DFT results

Within DFT (PBEsol), Si$_{6}$Ge$_{5}$C (space group P1, triclinic) is found to have a mean nearest-neighbour (NN) distance of carbon for a coordination number of 4 of 2.001 Å.

Within RPBE, the (010) ζ-Fe2N-type ditungsten carbide surface (t$_{film}$ = 6.0 Å) is found to have a work function of 3.8 eV. When W2C (phase not stated) is measured, the work function is 4.58 eV (Richardson value, A = 190 A/cm2K2, thermionic emission).

Within DFT (PBE), a sheet of Sn3S2Se4 is found to have an ionization energy of 6.1 eV.

Substitutional germanium on the nitrogen site (Ge$_\text{N}$) (site 1 of 2) in beta-silicon nitride (1/16 substitution) was studied in PBE+D3(BJ), where its substitution energy E$_{sub}$ equals 7.2 eV.

Within DFT (PBEsol), ordered LiI$_{0.875}$Br$_{0.125}$ (space group Fmmm, orthorhombic) (closely spaced dopants) is found to have a shortest Br–Br distance of 4.085 Å.

Within WC, the (0001) beta-germanium nitride surface (space group P6$_{3}$/m, hexagonal) (t$_{film}$ = 6.2 Å) (remark: doubtful: it includes the strain energy of another functional's geometry) is found to have a surface energy of 2.0 J/m^2.

Within rSCAN, the neutral gallium vacancy (V$_\text{Ga}$) in MgScGaO$_{4}$ (space group Imma, orthorhombic) (28 atoms per supercell) is found to have a M$_{tot}$ per cell of 3 μB and a maximum local spin moment of 0.431 μB.

the (110) ordered CsBr$_{0.5}$I$_{0.5}$ surface (space group P4/mmm, tetragonal) (t$_{film}$ = 12.4 Å) was studied in PBE+SOC, where its electron affinity (EA) equals 1.5 eV.

A neutral titanium-on-magnesium antisite defect (Ti$_\text{Mg}$) in a sheet of magnesium titanate (30 atoms per supercell) was studied in r2SCAN meta-GGA, where its M$_{tot}$ per cell equals 2 μB.

Within r2SCAN meta-GGA, the (100) yttrium chromite surface (space group Pnma, orthorhombic) (t$_{film}$ = 8.4 Å) (remark: not the ground state) is found to have an ionization energy of 4.7 eV.

Within r2SCAN meta-GGA, the (110) surface of MgCdSe2 (space group Pmn21) (7.6 Å film) (remark: doubtful: it includes the strain energy of another functional's geometry) is found to have a surface energy of 0.8 J/m^2.

Zn substituting for Cu in InCu3O2 (space group R-3m) (1 in 12) was studied in DFT (PBE), where its unit cell dimension a equals 5.951 Å, its c lattice constant equals 9.719 Å, its ⟨d$_{NN}$⟩ (dopant site, 2-fold coordination) equals 1.993 Å and its change in cell volume per atom equals -0.452 %.

Within r2SCAN meta-GGA, the (010) antimony phosphate surface (space group P2$_{1}$/m, monoclinic) (t$_{film}$ = 14.6 Å) is found to have an electron affinity (EA) of 2.9 eV.

A neutral niobium-on-vanadium antisite defect (Nb$_\text{V}$) in TaNbVN$_{3}$ (space group P3m1, trigonal) (24 atoms per supercell) was studied in DFT (PBE), where its electronic density of states near the Fermi level (within about 0.4 eV) equals 0.139 states/eV per atom.

Within DFT-LDA, the (110) surface of CoTi (space group Pm-3m) (8.3 Å film) (remark: doubtful) is found to have a surface energy of 2.1 J/m^2.

Within rSCAN, substitutional vanadium on the hafnium site (next to 1 C and 2 N) in Hf$_{4}$CN (space group Cmmm, orthorhombic) (with 25% vanadium) is found to have an electronic density of states near the Fermi level (within about 0.4 eV) of 0.512 states/eV per atom.

the (100) TiMoCu$_{2}$ surface (space group Pmn2$_{1}$, orthorhombic) (t$_{film}$ = 8.8 Å) was studied in vdW-DF, where its surface energy equals 1.6 J/m^2.

The neutral molybdenum vacancy (V$_\text{Mo}$) in TiMoN$_{2}$ (space group P-6m2, hexagonal) (relative to the pure elements, supercell of 36 atoms) was studied in PET-OMat-S (machine-learned potential), where its formation energy E$_{f}$ equals 1.9 eV.

the (10-11) rh-indium oxide surface (t$_{film}$ = 4.6 Å) was studied in RPBE, where its ionization energy equals 5.7 eV. Measurements on In2O3 (Ia-3) find an ionisation energy of 8.15 eV.

Within vdW-DF-C09, Sb$_{3}$GaSe$_{4}$Te$_{2}$ (space group Cm, monoclinic) is found to have a calculated band gap of 0.0 eV.

A neutral tellurium-on-germanium antisite defect (Te$_\text{Ge}$) (site 1 of 2) in ordered Sn$_{0.5}$Ge$_{0.5}$Te (space group Pm, monoclinic) (relative to the pure elements, supercell of 24 atoms) was studied in DFT (PBE) (remark: doubtful: it includes the strain energy of another functional's geometry), where its formation energy E$_{f}$ equals 1.3 eV.

Substitutional arsenic on the sulfur site (As$_\text{S}$) (site 3 of 3) in Pb$_{3}$S$_{2}$Se (space group P-1, triclinic) (1/12 substitution) was studied in SevenNet-0 (machine-learned potential), where its substitution energy E$_{sub}$ equals 1.2 eV.

A sheet of NiPS3 (space group C2/m) (1 layer) was studied in PBE+D3(BJ) (remark: not the ground state), where its ⟨d$_{NN}$⟩ equals 2.123 Å, its vertical distance between the top and bottom atoms equals 3.053 Å and its unit cell dimension a equals 5.764 Å.

Within DFT (PBEsol), B substituting for C (site 2 of 5) in SiC (space group P3m1) (1 in 20) is found to have a substitution energy E$_{sub}$ of 2.1 eV.

Within PBE+D3(BJ), an ultrathin sheet of ordered In$_{0.5}$GaAl$_{0.5}$S$_{3}$ (space group Cm, monoclinic) (1 monolayer) is found to have a cleavage energy E$_{cl}$ of 0.5 J/m^2.

Substitutional gold on the zinc site (Au$_\text{Zn}$) in kesterite-type Cu$_{2}$ZnGeTe$_{4}$ (1/5 substitution) was studied in DFT-LDA, where its calculated HOMO-LUMO gap equals 0.000 eV.

Within PET-OMat-S+D3(BJ) (machine-learned potential), an ultrathin sheet of ordered W$_{0.5}$Mo$_{0.5}$SeTe (space group Pm, monoclinic) (thickness of 2 layers) is found to have a cleavage energy E$_{cl}$ of 0.6 J/m^2.

Within DFT (PBEsol), α-Ga2O3 (space group R-3c) is found to have a heat of formation of -1.9 eV atom⁻¹. Experiment gives Ga2O3 (β, monoclinic, C2/m) a formation enthalpy of -1089.1 kJ/mol.

Within r2SCAN meta-GGA, the (001) lanthanum dodecaboride surface (space group Fm-3m, cubic) (t$_{film}$ = 7.6 Å) is found to have an electronic density of states near the Fermi level (within about 0.2 eV) of 0.395 states/eV per atom.

Within MACE-MPA-0+D3(BJ) (machine-learned potential), an ultrathin sheet of SmSI-type hafnium nitride chloride (thickness of 2 layers) is found to have a cleavage energy E$_{cl}$ of 0.4 J/m^2.

the (10-10) NiAs-type nickel(II) telluride surface (space group P6$_{3}$/mmc, hexagonal) (t$_{film}$ = 6.9 Å) was studied in WC, where its electronic density of states near the Fermi level (within about 0.2 eV) equals 0.592 states/eV per atom.

A neutral selenium-on-gallium antisite defect (Se$_\text{Ga}$) (site 2 of 2) in γ-gallium selenide (space group R3m, rhombohedral) (28 atoms per supercell) was studied in PBE+D3, where its M$_{tot}$ per cell equals 0.998 μB and its maximum local spin moment equals 0.245 μB.